First-principles data

transition-state theory on optB88-vdW//r2SCAN+rVV10 (no better than guessing on published processes) run on bare Mo(110) versus amorphous SiO2 with 4.1 OH per nm², initial uptake of MoOF4 after the inhibitor acetylacetone (enol) (100 Pa; a layer with a one-molecule gap in each cell wherever it stays), precursor at 10 Pa (remark: r2SCAN+rVV10 missed its lab check on sticking probabilities; first steps on ideal surfaces, not a film's selectivity; one patch of a glass that a learned potential made; the limits are for a further step that takes 1 s or no time; the slab has a lower form; this approach missed its lab check on selectivity; uptake on Mo(110) may be too high) finished: lower estimate of log10 of the relative uptake rate, Mo(110) vs. SiO2, at T = 550 °C = 0.4, upper bound on log10 of the uptake-rate ratio, Mo(110) to SiO2, at 550 °C = 1.5
r2SCAN ΔSCF on r2SCAN+rVV10 geometries run on clean NiAl(110), Cl atom (in Cl3MoO; bonded to Mo, and to Al of the surface; Cl-Mo 2.42 Å, Cl-surface Al 2.39 Å; one of 2 alike) of reacted MoOCl4 (split into Cl3MoO (on Al and Ni) and Cl (on Al and Ni)), adsorbed at an areal density of 1.08/nm² (remark: its lab check passed, but had no case like this; other products may be lower) finished: Cl 2p3/2 XPS peak position on a Fermi-referenced binding-energy scale calibrated with one measured line = 198.93 eV
DFT-r2SCAN run on amorphous multicomponent oxide with In, Ga and Zn cations in a mole ratio of 3:1:2, hydroxyl's O at an O vacancy holding two H (charge +2) (remark: such values missed their lab check; a learned potential made the glass; some sites include a lasting rearrangement of the glass) finished: average absolute ¹⁷O quadrupole coupling constant C_Q for 5 sites = 5.01 MHz, smallest absolute ¹⁷O quadrupole coupling constant C_Q among 5 sites = 3.10 MHz, ¹⁷O C_Q magnitude (max of 5 sites) = 6.57 MHz, 1σ scatter of absolute ¹⁷O C_Q values over 5 sites = 1.36 MHz
HSE06 on r2SCAN+rVV10 geometries run on wurtzite GaN alloyed with Lu at 8.33% of the cation sites, (0001) thin film, in-plane biaxial strain +3%, one Ga44Lu4N48 quasirandom supercell, homogeneous ferroelectric switching along the path through the planar h-BN-like configuration (remark: not checked against measurements) finished: ΔE_sw (switching barrier) = 386.2 meV per formula unit
a collision-limit estimate on PBE0-D3(BJ) run on gas-phase reaction Zr(NMe2)3(NEt2) → Zr(NMe2)3 + NEt2 (remark: not checked against measurements) finished: maximum possible log10 k∞ at 200 °C, k∞ in s⁻¹ = -19.0, maximum possible log10 k∞ at 300 °C, k∞ in s⁻¹ = -12.2, maximum possible log10 k∞ at 400 °C, k∞ in s⁻¹ = -7.5
DFT-PBEsol run on vanadium disilicide (P6_222, No. 180), C_Si defect (remark: not checked against measurements) finished: ΔE_f relative to the most stable C site (V-rich limit set by E_f = 0 for a native defect) = 0.00 eV, ΔE_f relative to the most stable C site (Si-rich limit set by E_f = 0 for a native defect) = 1.42 eV, defect formation energy relative to the lowest-energy C site, with chemical potentials halfway between their extremes = 0.44 eV
r2SCAN with a full core hole run on amorphous In-Ga-Zn oxide (In:Ga:Zn = 1:1:4), O atom (neighbours Zn at 1.98 Å (which has 4 O), Zn at 1.98 Å (4 O), Zn at 2.04 Å (5 O), In at 2.27 Å (6 O)), defect-free, quenched sample 4, 1 eV broadening, energy scale calibrated to ZnO's measured peak (remark: not checked against measurements; a learned potential made the glass) finished: X-ray absorption cross-section σ at O K-edge peak 1 of 4 = 1.06 Mb, peak absorption cross section at the oxygen K edge (2nd peak out of 4) = 0.89 Mb, O K-edge absorption cross section at the 3rd of 4 peaks = 0.55 Mb, O K-edge NEXAFS peak height (absolute cross section, 4th of 4 peaks) = 0.39 Mb
rev-vdW-DF2 run on single Ir atom adsorbed on the Cl-passivated Si(100)-2×1 surface with one Cl per dimer atom (remark: the same calculation in r2SCAN+rVV10 missed its lab check on barriers; the adatom is metastable, as it's lower once it enters or rearranges the surface; it may sink or react before it hops; it lies within the top layers, so is no ordinary adatom; the saddle lies beneath the surface) finished: adatom migration barrier for hopping in the most favourable direction = 1.116 eV
BEEF-vdW on rescaled rev-vdW-DF2 geometries run on Ti in place of one Cu atom 5.4 Å below the Cu(100) surface (remark: the same calculation in rev-vdW-DF2 missed its lab check on pure metals) finished: ΔE_sub (Ti from Ti(s), Cu to Cu(s)) = 0.16 eV
harmonic transition-state theory on RPBE//rev-vdW-DF2 run on the reaction Al(N(CH3)2)* → Al* + N(CH3)2* on Al-terminated Al3Ti(110) finished: log10(k_1/s⁻¹), forward step, T = 200 °C = 8.0, log10(k_1/s⁻¹), forward step, T = 300 °C = 9.0, log10(k_1/s⁻¹), forward step, T = 400 °C = 9.7, log10 of the reverse rate constant in s⁻¹ at 300 °C, per site at unit coverages = 7.2
B2GP-PLYP-D3(BJ)//ωB97X-D3(BJ) run on gaseous HfCl3I, name: trichloroiodohafnium (remark: not checked against measurements) finished: IE_v = 10.20 eV, IE_ad = 9.89 eV, adiabatic electron affinity = 1.17 eV
LAK + defect scattering theory run on Mo3Al (Pm-3n, No. 223), C substituting for Al in an off-center position (remark: not checked against measurements; another form has nearly the same energy) finished: specific residual resistivity (dilute limit) = 17.1 μΩ cm per at.%
DFT-r2SCAN run on gold (Fm-3m, No. 225), freestanding 1.91-nm-thick (111)-oriented thin film, 8 monolayers finished: relaxed interlayer distance between layers 1 and 2 from the top = 2.412 Å, relaxed interlayer distance between layers 2 and 3 from the top = 2.367 Å, relaxed interlayer distance between layers 3 and 4 from the top = 2.367 Å
scalar-relativistic r2SCAN run on La–Os pair (neutral atoms, isolated), lowest electronic state found, classical scattering, repulsive part of the potential, Os projectile on a stationary La target, lab-frame energy (remark: not checked against measurements) finished: cross-section for nuclear stopping at an energy of 237 eV = 615 eV Å², cross-section for nuclear stopping at an energy of 711 eV = 1280 eV Å², cross-section for nuclear stopping at an energy of 2369 eV = 2560 eV Å², cross-section for nuclear stopping at an energy of 7108 eV = 4350 eV Å²
r2SCAN molecular dynamics run on AlN (P63mc), recoiling N atom, wurtzite structure, bonded to 4 Al, 192-atom cell at 0 K, kicked about 3° off the line of one of its bonds, away from that neighbour, 68° from pointing at a bonded neighbour, 106° from the c axis, on a line that passes 1.4 Å from the N atom 4.1 Å ahead, one trajectory after a recoil of 22.6 eV finished: time to peak potential energy = 86.1 fs, distance between the recoiling atom and its original site at the time of maximum PE = 4.96 Å, d_min(Al–Al) reached in the cell = 2.74 Å, d_min(Al–N) reached in the cell = 1.57 Å, d_min(N–N) reached in the cell = 1.31 Å
transition-state theory on optB88-vdW//r2SCAN+rVV10 run on amorphous SiO2 with 4.1 OH per nm², reaction O-H* + AlCl3 → O-AlCl2* + HCl, 1.45 nm² cell, gas at 10 Pa (remark: r2SCAN+rVV10 missed its lab check on sticking probabilities; one patch of a glass that a learned potential made; the adsorbed and transition states count from slightly different forms of the surface; the slab has a lower form) finished: k_B T² d ln k/dT for the reaction from the adsorbed state at 250 °C = 0.63 eV, log10 of the surface reaction rate constant relative to the adsorbed state, k in s⁻¹, T = 250 °C = 5.8
r2SCAN+rVV10 run on polar Pca2₁ phase of ZrO2 with 3.12 cat.% Sr and 3.12 cat.% W, stress-free, one Zr30SrWO64 SQS, monodomain, 1 = long axis, 3 = polarization direction with fluorite as the nonpolar reference finished: clamped-ion piezoelectric constant e33 = 0.65 C/m2, internal-strain term of e33 = -2.53 C/m2, C33 at fixed internal atomic coordinates = 420 GPa
HSE06-D3(BJ)//r2SCAN+rVV10 run on amorphous Si3N4, surface groups: 4.3 NH2/nm² + 4.3 NH/nm², reaction N-H* + Hf(OtBu)4 → N-Hf(OtBu)3* + tBuOH (Hf(OtBu)4 = tetrakis(tert-butoxo)hafnium) at a full inhibitor layer of butanal (bound by butanal → C4H8O*; 0.9 per nm²), cell footprint 1.16 nm² (remark: not checked against measurements; an unconfirmed saddle; its edge-sharing tetrahedra may be unusually reactive; one patch of a glass that a learned potential made; the slab has a lower form) finished: ΔE_TS (vs. separated reactants) = -0.81 eV, inhibitor-induced shift in transition-state energy (inhibited minus uninhibited surface, each at its best site) = 0.20 eV
DFT-r2SCAN run on zinc (P6_3/mmc, No. 194), I3 (T2) fault on the (0001) plane (remark: not checked against measurements) finished: fault energy per unit area = 104 mJ/m², unrelaxed fault energy = 121 mJ/m²
DFT-r2SCAN run on Be-doped orthorhombic Pbcn Hf0.5Zr0.5O2 with 3.12% of cation sites doped and charge-compensating O vacancies on 1.56% of O sites, stress-free, Zr16Hf15BeO63 SQS supercell, one configuration (remark: not checked against measurements) finished: energy referenced to the polar Pca21 structure = 50.6 meV per formula unit
optB88-vdW//rev-vdW-DF2 run on MoO(NH)Cl3(ad) → MoONCl3(ad) + H(ad) on β-Mo2N(001) (Mo/N-terminated) (remark: the same calculation in rev-vdW-DF2 missed its lab check; a much lower path may exist) finished: activation barrier relative to the adsorbed reactant = 1.84 eV
transition-state theory on ωB97M-V//r2SCAN+rVV10 run on amorphous Al2O3 with 7.2×10¹⁴ OH/cm², reaction O-H* + MoO2Cl2 → O-MoO2Cl* + HCl at a full inhibitor layer of butyltrihydroxysilane (bound by Si(nBu)(OH)3 + OH* → SiC4H11O3* + H2O; 3.6 per nm²), less one molecule per cell,, 1.11 nm² periodic slab, gas held at 10 Pa (remark: not checked against measurements; one patch of a glass that a learned potential made; the separated products may be too high; the slab has a lower form; with estimated vibrations) finished: Arrhenius activation energy of the gaseous product's desorption step, 400 °C = 0.36 eV, base-10 logarithm of the product desorption rate constant in s⁻¹ at 400 °C = 12.4
DFT-r2SCAN run on monoclinic zirconia (P2_1/c, No. 14), H_i-C_O associate, charge -1, at a 4-fold site of O, C1 symmetry, local vibrational mode: the highest of 2, mainly a stretch of C-H (remark: the structure may be metastable in r2SCAN) finished: deuterium isotopic shift Δν in the harmonic approximation (D substituted for the defect H) = -791.3 cm^-1, harmonic H/D frequency ratio with the defect's H replaced by D = 1.362, harmonic vibrational frequency shift on substituting ¹³C for the defect's ¹²C = -8.6 cm^-1
B2GP-PLYP-D3(BJ)//ωB97X-D3(BJ) run on gaseous YF2, name: yttrium difluoride (remark: this method's mean absolute error is over its lab check's limit) finished: IE_ad = 6.52 eV